Simulation summary

[r2SCAN] Cu₄Hg₂SiGeS₄Se₄ (P1): energy of mixing from Cu2HgGeS2Se2 and Cu2HgSiS2Se2 in the C2 structure = 1.076 meV/atom